We ran r2SCAN+rVV10 on one H2O molecule on free-standing monolayer h-BN with a six-atom hole (one ring) whose 6 rim atoms each carry one H (remark: r2SCAN+rVV10 missed its lab check on the few such cases measured) and found that its energy of the penetration transition state with respect to the free gas is 0.72 eV, its E(physisorbed system) − E(clean surface) − E(free adsorbate) is -0.232 eV and its penetration barrier relative to the physisorption minimum is 0.95 eV.
We ran rev-vdW-DF2 on r2SCAN+rVV10 geometries on one Ar atom on free-standing graphene with a six-atom hole (one ring) whose 6 rim atoms each carry one H (remark: r2SCAN+rVV10 missed its lab check on the few such cases measured; partly strain, at r2SCAN+rVV10's lattice constant) and found that its energy of the penetration transition state with respect to the free gas is 2.09 eV and its penetration barrier relative to the physisorption minimum is 2.21 eV.
When the system of one Ne atom and a single unsupported 1H-MoS2 sheet without defects is calculated with r2SCAN+rVV10 (remark: r2SCAN+rVV10 missed its lab check on the few such cases measured), the energy of the penetration transition state with respect to the free gas is 8.08 eV, the E(physisorbed system) − E(clean surface) − E(free adsorbate) is -0.054 eV, the energy at the in-pore minimum relative to the free gas is 8.04 eV, the penetration barrier relative to the physisorption minimum is 8.14 eV and the E(highest point of passage) − E(well inside the opening) is 0.047 eV.
We ran rev-vdW-DF2 on r2SCAN+rVV10 geometries on a single N2 molecule on a suspended graphene membrane with a nanopore left by one missing six-membered ring and 6 nitrogen atoms replacing the rim carbons (remark: r2SCAN+rVV10 missed its lab check on the few such cases measured; partly strain, at r2SCAN+rVV10's lattice constant) and found that its energy of the penetration transition state with respect to the free gas is 0.41 eV and its barrier to pass through the sheet from its deepest physisorption well is 0.58 eV.